First-principles data

When Mg2Mn3AlSe8 [R-3m] is calculated with PBEsol, the V/N is 22 Å3/atom. When ordered Cd0.6Hg0.2Zn0.2Se [P1] (Cm order with 33% unlike pairs) is calculated with r2SCAN, the V/N is 28 Å3/atom.